{"compound": "ordered MoSe0.75S0.25Te", "system": "nanosheet", "method": "GGA-PBE", "remark": "doubtful", "electron affinity (EA) [eV]": 3.49}
{"compound": "zinc silicate-II", "system": "Ag at the Zn position (Ag_Zn), substitution level 1/8", "method": "GGA-PBE", "total spin moment per cell [μB]": 1, "highest spin magnetic moment among all atomic sites [μB]": 0.386}